First-principles data

Crystal & Space group & System & Theory & Remark & Result \\
\hline
HfZrO4 & Pc & Al on Zr's site next to W on Hf's site, polar orthorhombic phase, Hf and Zr in alternate (001) planes, charge -2, spin 3/2, about C1 symmetry, nucleus: Zr with 7 O at 2.02 to 2.41 Å, 3.06 Å from the atom with the most spin & DD-PBE0 on HSE06 geometries & not checked against measurements & C$_Q$(⁹¹Zr) 28.4 MHz \\
zircon-type hafnium orthosilicate & - & vanadium dopant on a Hf site, charge -1, spin 1, about Cs symmetry, nucleus: O with 1 Si at 1.62 Å, 1 V at 2.16 Å and 1 Hf at 2.21 Å, 2.16 Å from the atom with the most spin & HSE06 & - & ¹⁷O A-tensor eigenvalue of smallest magnitude 0.61 MHz; ¹⁷O principal hyperfine coupling constant (middle by magnitude) 0.81 MHz; oxygen-17 hyperfine interaction tensor eigenvalue farthest from zero 2.30 MHz; core-polarization contribution to the ¹⁷O isotropic hyperfine coupling constant 0.28 MHz \\
anatase (titania) & - & Ni$_{Ti}$, charge +1, spin 1/2, about Cs symmetry, nucleus: Ti with 6 O at 1.87 to 2.39 Å, 2.39 Å from the atom with the most spin & HSE06 & a lower, rearranged state exists & spin-up minus spin-down electron count in the atom's Voronoi cell -0.007 electrons; atomic p spin population ρ$_p$ (PAW sphere) -0.001 electrons; N$_d$↑ − N$_d$↓ in the atom's PAW sphere -0.005 electrons \\
Ir(111), with a quarter layer of O in fcc hollows (2×2) & - & band of the skeletal bend at C bonded to three C and Ru (mixed with the Ru-C stretch of CH bonded to two C and Ru; the 4th highest in wavenumber of 4 such; one mode per cell) at the reacting site after the step Ru(EtCp)2 → C14H17Ru* + H* (Ru(EtCp)2 dissociates at a C-H bond of an ethyl's CH3), 1.0 nm² cell & r2SCAN+rVV10 & the product may have lower forms & relative contribution of the named vibration to the band 26 % \\
NH$_3$* → NH$_2$* + H* on Al/Cu-terminated θ-CuAl$_2$(101) & - & - & optB88-vdW//rev-vdW-DF2 & the same calculation in rev-vdW-DF2 missed its lab check & E$_{TS}$ − E$_{IS}$, with the adsorbed reactant as initial state 0.94 eV; transition-state level on the energy profile, with the gas-phase reactant as zero 0.10 eV \\
amorphous silicon oxycarbide with 9% C and no H & - & - & DD-PBE0 on r2SCAN+rVV10 cells & the glass is a bond-switching model & computed band gap including tail states 8.11 eV \\
the reaction 5 TiCpCl3(g) + 27 SiHCl3(g) → Ti5Si3(s) + 24 SiCl4(g) + 5 CpH(g) + 11 H2(g) & - & - & rev-vdW-DF2 & this method missed its lab check, putting depositions too far uphill & electronic contribution to the reaction energy 7.02 eV; free energy change of the reaction at 200 °C, 1 bar of each gas 4.35 eV; free energy change of the reaction at 300 °C, 1 bar of each gas 3.87 eV; free energy change of the reaction at 400 °C, 1 bar of each gas 3.41 eV \\
indium zinc oxide (amorphous, 2 In per 1 Zn) & - & O atom (bonded to 3 In and 1 Zn; 3.80 Å from the defect) at an O vacancy (charge 0; the missing O was bonded to 1 In and 3 Zn; nearest metals Zn at 1.9 Å, In at 2.2 Å, Zn at 2.3 Å, Zn at 2.3 Å and In at 3.3 Å) & LAK on r2SCAN geometries & such values missed their lab check; a learned potential made the glass; includes a lasting rearrangement of the glass & ¹⁷O C_Q -2.00 MHz \\
InGaZnO4 (R3m) with Lu on 11.1% of the Ga sites (1.4×10²¹ cm⁻³) & - & crystal with Ga and Zn in separate layers, periodic array of neutral dopants, at the undoped r2SCAN lattice, no spin-orbit coupling & r²SCAN & not checked against measurements & relative conduction band velocity at E$_F$ assuming one electron per dopant (doped over undoped, with the dopant-array band-folding correction) 1; fraction of spectral weight remaining in the unfolded conduction band at the one-electron-per-dopant filling level 97 %; Lu-derived fraction of the conduction band (CB) at the nominal Fermi level for one electron per impurity 1.1 %; CB weight on replaced host atom (undoped, at E$_F$ for n = N$_{dopant}$) 1.8 % \\
F interstitial at the coincidence-lattice interface between NiAl(110) and N-terminated wurtzite AlN(000$\bar{1}$) & - & minimum-energy interstitial site, 1 solute atom/0.93 nm², supercell matching 8:11 surface cells, rotation θ = 12.4°, ε(AlN) = 3.7%, -2.7% & r²SCAN & not checked against measurements; an idealized interface, with no sites tried inside the AlN & ΔE for moving the solute from an interstitial site in bulk NiAl to the segregation site (negative = downhill) -3.78 eV \\
interstitial Si near the interface of Si4O5N2 on Si(001) & - & 1.2 Å into the Si from interface 1, bonded to 1 N + 1 O + 1 Si at charge +2, bonded to 1 N + 3 Si at charge 0 & TASK & one site in one model; one charge is only metastable; the same calculation in HSE06 missed its lab check & E$_t$ − E$_v$ (+2/+1), Si -0.02 eV \\
Co(tmeda)Cl2 adsorbed on Si-terminated CoSi2(111) precovered with 6.1 I per nm² & - & 1.49 nm² cell, tmeda: tetramethylethylenediamine & RPBE//rev-vdW-DF2 & the same calculation in rev-vdW-DF2 missed its lab check on clean surfaces; an adsorbed state may be short-lived; the clean surface was searched harder than the layer; it binds differently on the clean surface & change in adsorption energy relative to the clean surface (positive = weaker binding) 1.25 eV \\
hydroxylated monoclinic HfO2(-111), with 2.3 terminal OH and 2.3 bridging OH per nm² & - & C atom (bonded to 3 H and F) of intact adsorbed CH3F, coverage 0.76 per nm² & HSE06 ΔSCF on r2SCAN+rVV10 geometries & not checked against measurements; less sure, as electrons probably drifted into a level that the hole pulls down & ΔBE(C 1s) vs. C bonded to 3 H and F in CH$_3$F(g) -1.00 eV \\
polar orthorhombic HfO$_2$ with Sn substituting for 6.25% of the cations & - & on a (111) polar-phase template at -2% epitaxial strain, in its own energetically favored orientation, one Hf$_{30}$Sn$_2$O$_{64}$ quasirandom configuration & LDA & not checked against measurements & minimum pseudocubic lattice parameter 4.946 Å; intermediate edge length of the pseudocubic cell 4.960 Å; longest pseudocubic axis 5.141 Å \\
interstitial B at the coincidence interface of C54 TiSi2(001) with N-terminated wurtzite AlN(000-1) & - & one solute atom per 0.79 nm², matched at 4:9 surface cells, rotated by 0.1°, AlN strained by 2.5% and 1.9%, with a the shortest axis and c the longest & r²SCAN & this method missed its lab check; an idealized interface, with no sites tried inside the AlN; the fracture surfaces are metastable; may not be fully relaxed; the conductor would break within itself first; includes a transfer of charge that parted faces wouldn't have & Rice-Wang ΔW$_{sep}$ per solute, solute retained on the cleaved AlN surface (< 0 embrittling) -1.87 eV; change in interfacial work of separation ΔW$_{sep}$ per area, solute on the AlN side after fracture -0.38 J m⁻² \\
indium zinc oxide (amorphous, 1 In per 5 Zn) & - & O atom (neighbours Zn at 1.89 Å (which has 4 O), Zn at 1.95 Å (4 O), Zn at 1.97 Å (4 O), Zn at 2.07 Å (4 O); 3.86 Å from the defect) at an O vacancy (charge 0; the missing O was bonded to 2 In and 2 Zn; nearest metals In at 1.5 Å, Zn at 2.0 Å, In at 2.5 Å, Zn at 2.5 Å and Zn at 3.3 Å), 1 eV line broadening, absolute energy scale set by the measured peak of ZnO & LAK with a full core hole on r2SCAN geometries & such values missed their lab check; a learned potential made the glass; includes a lasting rearrangement of the glass & X-ray absorption onset E$_{onset}$ at the O K edge (0.25 Mb criterion) 531.96 eV; O K-edge XAS centroid (528–548 eV) 538.56 eV; photon energy of the 1st of 2 absorption maxima at the oxygen K edge 535.8 eV; O K-edge absorption peak energy (2nd of 2 peaks) 541.9 eV \\
Ga-site-doped GaAs (F-43m) with 6.9×10²⁰ B atoms per cm³ (3.12% of that sublattice) & - & periodic dopants in charge state q = 0, undoped lattice parameters from r2SCAN & r²SCAN & - & mean lattice strain Δa/a on cell relaxation -0.481 %; linear lattice strain per unit dopant concentration -7.00 Å³ \\
wurtzite aluminium nitride & - & nearest-neighbor Ca$_{Al}$–Ge$_{Al}$ pair, charge -1, spin 1/2, about C1 symmetry, nucleus: Ge with 4 N at 1.88 to 2.01 Å, part of the defect and with the most spin & r2SCAN on HSE06 geometries & this charge is never the stable one; the isotropic part lacks core polarization & isotropic ⁷³Ge hyperfine constant -476 MHz; ⁷³Ge dipolar hyperfine constant T (A∥ = a$_{iso}$ + 2T) -10.0 MHz \\
amorphous indium gallium zinc oxide with an atomic ratio of In:Ga:Zn = 1:1:2 & - & Zn atom (bonded to 4 O; 3.68 Å from the defect) at interstitial H (charge +1; as a hydroxyl; nearest metals Ga at 2.5 Å, In at 2.6 Å, In at 2.7 Å, Ga at 2.9 Å and Zn at 3.0 Å) & LAK on r2SCAN geometries & such values missed their lab check; a learned potential made the glass & ⁶⁷Zn quadrupolar coupling constant C_Q -28.4 MHz \\
TaB2 & P6/mmm & Ag on B's site & r²SCAN & not checked against measurements; the ideal crystal is unstable in this method & dissolution energy of Ag with elemental bulk Ag and B as reference states 4.79 eV \\
the gas-phase abstraction SnCl2 + CH3 → SnCl + CH3Cl & - & - & r2SCAN-D4//ωB97X-D3(BJ) & the same calculation in ωB97M-V missed its lab check on activation energies; the saddle lies below the separated products & enthalpy of activation at 298 K (doublet pathway, from separated reactants) 49.3 kJ/mol \\
amorphous Ga-Zn oxide (Ga:Zn = 5:1) & - & O atom (bonded to 4 Ga; 2.74 Å from the defect) at an O vacancy with one H 3.9 Å away (charge +1; as H on metal; the missing O was bonded to 3 Ga; the metals nearest to the vacant site are Ga at 1.8 Å, Ga at 2.1 Å, Ga at 2.4 Å, Ga at 2.9 Å and Ga at 3.2 Å) & r²SCAN & such values missed their lab check; a learned potential made the glass & ¹⁷O C_Q -2.50 MHz; quadrupolar asymmetry 0.59 \\
CoH(PF$_3$)$_4$* dissociation to Co(PF$_3$)$_4$* and H* on the Co/Si-terminated CoSi(100) surface at a preadsorbed CH$_3$ coverage of 5.1 nm⁻² & - & supercell area of 1.56 nm² & r2SCAN+rVV10//rev-vdW-DF2 & the same calculation in rev-vdW-DF2 missed its lab check on clean surfaces' barriers; it may split as it lands; the barrier may be too high, as the path starts above the reactants' lowest state; the slab's lower magnetic state isn't used & E$_{TS}$ − E$_{IS}$, with the adsorbed reactant as initial state 1.01 eV \\
bilayer of GaSe-type Ga2SSe (S-Ga-Ga-Se from the bottom) on ZrS2 in AbC CaaC stacking & - & stacking listed bottom to top, anions in uppercase, layers strained to a common in-plane lattice constant & r2SCAN+rVV10 & not checked against measurements & energy relative to AbC AbbA stacking 73.15 meV per unit cell; van der Waals gap (distance between facing atomic planes) 3.687 Å; out-of-plane potential difference (top minus bottom, in vacuum) 335.3 mV \\
clean (100)-oriented TiN surface & - & Br atom (bonded to Ti, and to Ti of the surface; one of 4 alike) of intact adsorbed TiBr4, at a coverage of 0.86/nm² & PBEsol ΔSCF on r2SCAN+rVV10 geometries & its lab check passed, but had no case like this & Br 3d5/2 binding energy (referenced to the Fermi level, calibrated to one measured line) 69.42 eV \\
ZnSe (space group F-43m) doped with Li to 1.4×10²¹ cm⁻³ (6.25% substitution of Zn) & - & periodically repeated neutral dopants, lattice constants fixed at the undoped r2SCAN values, no SOC & r²SCAN & not checked against measurements & carrier group velocity at the Fermi surface divided by that of the pristine host band, corrected for the array's zone folding 0.94; Fermi-surface spectral weight of the unfolded band 92 %; projection of the band onto Li atoms at the Fermi surface 0.9 %; fraction of the band on the replaced host atom prior to doping, at the Fermi surface 1.4 % \\
amorphous In-Zn oxide (In:Zn = 5:1) & - & Zn atom (bonded to 4 O; 3.41 Å from the defect) at an O vacancy with one H 3.4 Å away (charge -1; as H on metal; the missing O was bonded to 3 In and 1 Zn; the metals nearest to the vacant site are In at 1.7 Å, In at 2.0 Å, In at 2.4 Å, In at 2.5 Å and Zn at 3.7 Å) & r²SCAN & not checked against measurements; a learned potential made the glass; the structure isn't a minimum in HSE06; it may ionize in a larger cell; metals trap two of the electrons, and in HSE06 such forms are almost never as stable as charge +1; without the cell's charged background, about 0.2 eV higher per unit of positive charge; with the core hole its sign may differ & initial-state Zn 1s core-level shift (CLS) from the mean Zn binding energy in the defect-free film 0.12 eV; Zn 1s binding energy shift in the initial-state approximation, relative to the same atom without the defect -0.13 eV \\
alpha-gallium(III) nitride & - & nearest-neighbor B$_{Ga}$–Mg$_{Ga}$ pair, charge 0, spin 1/2, about C1 symmetry, nucleus: Ga with 4 N at 1.88 to 1.95 Å, 1.94 Å from the atom with the most spin & r2SCAN on HSE06 geometries & - & C$_Q$(⁶⁹Ga) -18.7 MHz; spin-up minus spin-down electron count in the atom's Voronoi cell -0.006 electrons \\
hexagonal La2O3 & P-3m1 & N on O's site next to Zr on La's site, charge +1, spin 1/2, on the O site with 6 La at a mean 2.73 Å, about C1 symmetry, nucleus: La with 7 O at 2.35 to 2.79 Å, 4.85 Å from the atom with the most spin & HSE06 & this charge is never the stable one; the isotropic part lacks core polarization & lanthanum-139 principal hyperfine constant closest to zero 7.97 MHz; intermediate-magnitude principal value of the ¹³⁹La hyperfine tensor 8.16 MHz; lanthanum-139 principal hyperfine constant A$_{zz}$ (largest in magnitude) 12.3 MHz \\
unsupported (001) nanosheet comprising 6 cationic layers of antipolar Pbca-Hf$_{0.5}$Zr$_{0.5}$O$_2$ & - & hkl w.r.t. the 10.0 × 5.2 × 5.1 Å cell, planes alternately Hf and Zr, clean surfaces, 2 La_Hf and 1 V_O in a 53 Å² lateral cell, dopants at the film centre & r2SCAN on r2SCAN+rVV10 geometries & not checked against measurements; the doped film is only metastable & energy of solution of lanthanum from hexagonal La$_2$O$_3$, forming monoclinic HfO$_2$ 0.410 eV per La; magnitude of the doping-induced change in the vacuum-level step 0.55 eV \\
polar orthorhombic (Pca21) Hf0.5Zr0.5O2 with Sr on 3.12% of the cation sites and compensating vacancies on 1.56% of the O sites & - & (001) film at -3% biaxial strain, one quasi-random Zr16Hf15SrO63 cell, uniform polarization reversal through the tetragonal structure & HSE06 on r2SCAN+rVV10 geometries & - & computed energy band gap (at the transition state) 5.37 eV \\
bare Ag(111) & - & ordered monolayer of the phosphonic acid C4H11O3P (R-PO(OH)2 → RPO3* + H2, R = butyl) & BEEF-vdW on rev-vdW-DF2 geometries & not checked against measurements; a small difference, which magnifies errors & incremental reaction energy per added molecule (3.47 → 3.97 nm⁻², negative if exothermic) 3.5 eV; incremental reaction energy per added molecule (3.97 → 4.63 nm⁻², negative if exothermic) 1.7 eV \\